Calculated properties

DFT (r2SCAN) predicts that half-Heusler ThNiSn has a lattice thermal conductivity along the a axis at 300 K from the Boltzmann transport equation with r2SCAN of 6.58 W/m-K, a κ<sub>lat</sub>,b (300 K, BTE, r2SCAN) of 6.58 W/m-K, a c-axis lattice thermal conductivity at 300 K from the Boltzmann transport equation with r2SCAN of 6.58 W/m-K, a phonon MFP at 50% of cumulative κ<sub>L</sub> at 300 K from the Boltzmann transport equation with r2SCAN of 29.0 nm, a direction-averaged phonon thermal conductivity of the isotopically pure crystal at 300 K from the Boltzmann transport equation with r2SCAN of 6.68 W/m-K and a four-phonon contribution to the total scattering rate of heat-carrying phonons at 300 K (BTE, r2SCAN) of 7.4 %. DFT (r2SCAN) gives LiNbO3-type ZnTiO<sub>3</sub> a lattice thermal conductivity along the a axis at 300 K from the Boltzmann transport equation with r2SCAN of 5.12 W/m-K, a κ<sub>lat</sub>,b (300 K, BTE, r2SCAN) of 5.12 W/m-K, a c-axis lattice thermal conductivity at 300 K from the Boltzmann transport equation with r2SCAN of 5.65 W/m-K, a phonon MFP at 50% of cumulative κ<sub>L</sub> at 300 K from the Boltzmann transport equation with r2SCAN of 33.6 nm, a direction-averaged phonon thermal conductivity of the isotopically pure crystal at 300 K from the Boltzmann transport equation with r2SCAN of 5.33 W/m-K and a four-phonon contribution to the total scattering rate of heat-carrying phonons at 300 K (BTE, r2SCAN) of 11.7 %. r2SCAN+rVV10 predicts that Ga2SnTe (I-42d) has a lattice thermal conductivity along the a axis at 300 K from the Boltzmann transport equation with r2SCAN of 9.72 W/m-K, a κ<sub>lat</sub>,b (300 K, BTE, r2SCAN) of 9.72 W/m-K, a c-axis lattice thermal conductivity at 300 K from the Boltzmann transport equation with r2SCAN of 8.45 W/m-K, a phonon MFP at 50% of cumulative κ<sub>L</sub> at 300 K from the Boltzmann transport equation with r2SCAN of 144.6 nm, a direction-averaged phonon thermal conductivity of the isotopically pure crystal at 300 K from the Boltzmann transport equation with r2SCAN of 9.47 W/m-K and a four-phonon contribution to the total scattering rate of heat-carrying phonons at 300 K (BTE, r2SCAN) of 13.4 %. DFT (r2SCAN) gives cubic Gd<sub>3</sub>AlO (Pm-3m) (remark: without scattering by electrons or spins; metallic, and in good metals electrons carry most of the heat; the lattice part leaves out scattering by electrons, so may be too high) a lattice thermal conductivity along the a axis at 300 K from the Boltzmann transport equation with r2SCAN of 7.31 W/m-K, a κ<sub>lat</sub>,b (300 K, BTE, r2SCAN) of 7.31 W/m-K, a c-axis lattice thermal conductivity at 300 K from the Boltzmann transport equation with r2SCAN of 7.31 W/m-K, a direction-averaged phonon thermal conductivity of the isotopically pure crystal at 300 K from the Boltzmann transport equation with r2SCAN of 7.47 W/m-K and a largest principal value of the r2SCAN BTE lattice thermal conductivity tensor at 300 K of 7.31 W/m-K. DFT (r2SCAN) gives tetragonal MgAl<sub>2</sub>GeN<sub>4</sub> (I-42m) a lattice thermal conductivity along the a axis at 300 K from the Boltzmann transport equation with r2SCAN of 93.52 W/m-K, a κ<sub>lat</sub>,b (300 K, BTE, r2SCAN) of 93.52 W/m-K, a c-axis lattice thermal conductivity at 300 K from the Boltzmann transport equation with r2SCAN of 90.02 W/m-K, a phonon MFP at 50% of cumulative κ<sub>L</sub> at 300 K from the Boltzmann transport equation with r2SCAN of 190.6 nm, a direction-averaged phonon thermal conductivity of the isotopically pure crystal at 300 K from the Boltzmann transport equation with r2SCAN of 104.73 W/m-K and a four-phonon contribution to the total scattering rate of heat-carrying phonons at 300 K (BTE, r2SCAN) of 1.5 %. r2SCAN+rVV10 predicts that trigonal Sr<sub>2</sub>In<sub>2</sub>S<sub>5</sub> (P-3m1) has a lattice thermal conductivity along the a axis at 300 K from the Boltzmann transport equation with r2SCAN of 7.20 W/m-K, a κ<sub>lat</sub>,b (300 K, BTE, r2SCAN) of 7.20 W/m-K, a c-axis lattice thermal conductivity at 300 K from the Boltzmann transport equation with r2SCAN of 1.69 W/m-K, a phonon MFP at 50% of cumulative κ<sub>L</sub> at 300 K from the Boltzmann transport equation with r2SCAN of 28.6 nm, a direction-averaged phonon thermal conductivity of the isotopically pure crystal at 300 K from the Boltzmann transport equation with r2SCAN of 5.39 W/m-K and a four-phonon contribution to the total scattering rate of heat-carrying phonons at 300 K (BTE, r2SCAN) of 11.2 %. DFT (r2SCAN) predicts that rhombohedral Sr<sub>3</sub>Sc(BO<sub>3</sub>)<sub>3</sub> (R-3) has a lattice thermal conductivity along the a axis at 300 K from the Boltzmann transport equation with r2SCAN of 1.78 W/m-K, a κ<sub>lat</sub>,b (300 K, BTE, r2SCAN) of 1.78 W/m-K, a c-axis lattice thermal conductivity at 300 K from the Boltzmann transport equation with r2SCAN of 2.34 W/m-K, a phonon MFP at 50% of cumulative κ<sub>L</sub> at 300 K from the Boltzmann transport equation with r2SCAN of 13.9 nm, a direction-averaged phonon thermal conductivity of the isotopically pure crystal at 300 K from the Boltzmann transport equation with r2SCAN of 1.98 W/m-K and a four-phonon contribution to the total scattering rate of heat-carrying phonons at 300 K (BTE, r2SCAN) of 9.1 %. r2SCAN+rVV10 predicts that tetradymite-type Sb<sub>2</sub>Te<sub>2</sub>Se has a lattice thermal conductivity along the a axis at 300 K from the Boltzmann transport equation with r2SCAN of 2.54 W/m-K, a κ<sub>lat</sub>,b (300 K, BTE, r2SCAN) of 2.54 W/m-K, a c-axis lattice thermal conductivity at 300 K from the Boltzmann transport equation with r2SCAN of 0.68 W/m-K, a phonon MFP at 50% of cumulative κ<sub>L</sub> at 300 K from the Boltzmann transport equation with r2SCAN of 21.0 nm, a direction-averaged phonon thermal conductivity of the isotopically pure crystal at 300 K from the Boltzmann transport equation with r2SCAN of 1.93 W/m-K and a four-phonon contribution to the total scattering rate of heat-carrying phonons at 300 K (BTE, r2SCAN) of 9.0 %. DFT (r2SCAN) predicts that Be2TeS (I-42d) has a lattice thermal conductivity along the a axis at 300 K from the Boltzmann transport equation with r2SCAN of 30.81 W/m-K, a κ<sub>lat</sub>,b (300 K, BTE, r2SCAN) of 30.81 W/m-K, a c-axis lattice thermal conductivity at 300 K from the Boltzmann transport equation with r2SCAN of 34.62 W/m-K, a phonon MFP at 50% of cumulative κ<sub>L</sub> at 300 K from the Boltzmann transport equation with r2SCAN of 360.5 nm, a direction-averaged phonon thermal conductivity of the isotopically pure crystal at 300 K from the Boltzmann transport equation with r2SCAN of 37.00 W/m-K and a four-phonon contribution to the total scattering rate of heat-carrying phonons at 300 K (BTE, r2SCAN) of 3.0 %. r2SCAN+rVV10 predicts that orthorhombic SrGa<sub>2</sub>Te<sub>4</sub> (Cccm) has a lattice thermal conductivity along the a axis at 300 K from the Boltzmann transport equation with r2SCAN of 2.71 W/m-K, a κ<sub>lat</sub>,b (300 K, BTE, r2SCAN) of 1.43 W/m-K, a c-axis lattice thermal conductivity at 300 K from the Boltzmann transport equation with r2SCAN of 1.45 W/m-K, a phonon MFP at 50% of cumulative κ<sub>L</sub> at 300 K from the Boltzmann transport equation with r2SCAN of 27.0 nm, a direction-averaged phonon thermal conductivity of the isotopically pure crystal at 300 K from the Boltzmann transport equation with r2SCAN of 1.89 W/m-K and a four-phonon contribution to the total scattering rate of heat-carrying phonons at 300 K (BTE, r2SCAN) of 7.8 %. DFT (r2SCAN) predicts that tetragonal MgAs<sub>2</sub> (I4<sub>1</sub>22) has a lattice thermal conductivity along the a axis at 300 K from the Boltzmann transport equation with r2SCAN of 6.24 W/m-K, a κ<sub>lat</sub>,b (300 K, BTE, r2SCAN) of 6.24 W/m-K, a c-axis lattice thermal conductivity at 300 K from the Boltzmann transport equation with r2SCAN of 9.18 W/m-K, a phonon MFP at 50% of cumulative κ<sub>L</sub> at 300 K from the Boltzmann transport equation with r2SCAN of 68.0 nm, a direction-averaged phonon thermal conductivity of the isotopically pure crystal at 300 K from the Boltzmann transport equation with r2SCAN of 7.29 W/m-K and a four-phonon contribution to the total scattering rate of heat-carrying phonons at 300 K (BTE, r2SCAN) of 8.0 %. r2SCAN+rVV10 gives CdMnAl4Se8 (P-4) (remark: without scattering by spins) a lattice thermal conductivity along the a axis at 300 K from the Boltzmann transport equation with r2SCAN of 4.60 W/m-K, a κ<sub>lat</sub>,b (300 K, BTE, r2SCAN) of 4.60 W/m-K, a c-axis lattice thermal conductivity at 300 K from the Boltzmann transport equation with r2SCAN of 4.81 W/m-K, a direction-averaged phonon thermal conductivity of the isotopically pure crystal at 300 K from the Boltzmann transport equation with r2SCAN of 4.76 W/m-K and a largest principal value of the r2SCAN BTE lattice thermal conductivity tensor at 300 K of 4.81 W/m-K. DFT (r2SCAN) predicts that Lu6WO12 (R-3) has a lattice thermal conductivity along the a axis at 300 K from the Boltzmann transport equation with r2SCAN of 3.71 W/m-K, a κ<sub>lat</sub>,b (300 K, BTE, r2SCAN) of 3.71 W/m-K, a c-axis lattice thermal conductivity at 300 K from the Boltzmann transport equation with r2SCAN of 4.87 W/m-K, a phonon MFP at 50% of cumulative κ<sub>L</sub> at 300 K from the Boltzmann transport equation with r2SCAN of 52.5 nm, a direction-averaged phonon thermal conductivity of the isotopically pure crystal at 300 K from the Boltzmann transport equation with r2SCAN of 4.10 W/m-K and a four-phonon contribution to the total scattering rate of heat-carrying phonons at 300 K (BTE, r2SCAN) of 13.0 %. r2SCAN+rVV10 gives Mg4Se3S (Pmm2) a lattice thermal conductivity along the a axis at 300 K from the Boltzmann transport equation with r2SCAN of 17.20 W/m-K, a κ<sub>lat</sub>,b (300 K, BTE, r2SCAN) of 13.76 W/m-K, a c-axis lattice thermal conductivity at 300 K from the Boltzmann transport equation with r2SCAN of 13.19 W/m-K, a phonon MFP at 50% of cumulative κ<sub>L</sub> at 300 K from the Boltzmann transport equation with r2SCAN of 97.6 nm, a direction-averaged phonon thermal conductivity of the isotopically pure crystal at 300 K from the Boltzmann transport equation with r2SCAN of 15.68 W/m-K and a four-phonon contribution to the total scattering rate of heat-carrying phonons at 300 K (BTE, r2SCAN) of 12.1 %. DFT (r2SCAN) predicts that cubic Al<sub>8</sub>BiP<sub>7</sub> (F-43m) has a lattice thermal conductivity along the a axis at 300 K from the Boltzmann transport equation with r2SCAN of 33.14 W/m-K, a κ<sub>lat</sub>,b (300 K, BTE, r2SCAN) of 33.14 W/m-K, a c-axis lattice thermal conductivity at 300 K from the Boltzmann transport equation with r2SCAN of 33.14 W/m-K, a phonon MFP at 50% of cumulative κ<sub>L</sub> at 300 K from the Boltzmann transport equation with r2SCAN of 96.9 nm, a direction-averaged phonon thermal conductivity of the isotopically pure crystal at 300 K from the Boltzmann transport equation with r2SCAN of 33.14 W/m-K and a four-phonon contribution to the total scattering rate of heat-carrying phonons at 300 K (BTE, r2SCAN) of 6.9 %. r2SCAN+rVV10 predicts that MgInAlSe4 (I-4) has a lattice thermal conductivity along the a axis at 300 K from the Boltzmann transport equation with r2SCAN of 4.79 W/m-K, a κ<sub>lat</sub>,b (300 K, BTE, r2SCAN) of 4.79 W/m-K, a c-axis lattice thermal conductivity at 300 K from the Boltzmann transport equation with r2SCAN of 7.01 W/m-K, a phonon MFP at 50% of cumulative κ<sub>L</sub> at 300 K from the Boltzmann transport equation with r2SCAN of 93.4 nm, a direction-averaged phonon thermal conductivity of the isotopically pure crystal at 300 K from the Boltzmann transport equation with r2SCAN of 5.64 W/m-K and a four-phonon contribution to the total scattering rate of heat-carrying phonons at 300 K (BTE, r2SCAN) of 9.0 %.